DFT results

Task: estimate the rSCAN result for ScGaAlN3 (scandium gallium aluminum nitride) (No. 44) (+1% biaxial strain in the (001) plane).
Answer: calculated Eg^dir 2.514 eV

Task: estimate the HSE06 result for Li3NbO4 (lithium niobium oxide) (No. 62) (on the lattice of Li3VO4).
Answer: calculated Eg^dir 7.014 eV